First-principles data

LiRh3 in Imm2 ((001) top surface, current in that plane and perpendicular to [100], single crystal with fully diffuse surfaces) was studied in r2SCAN + a Boltzmann size-effect model (remark: not checked against measurements; its bulk resistivity comes from a calculation that missed its lab check), where its square-wire resistivity at 295 K (5 nm wide) equals 34.7 μΩ cm, its square-wire resistivity at 295 K (10 nm wide) equals 26.8 μΩ cm and its square-wire resistivity at 295 K (20 nm wide) equals 22.6 μΩ cm.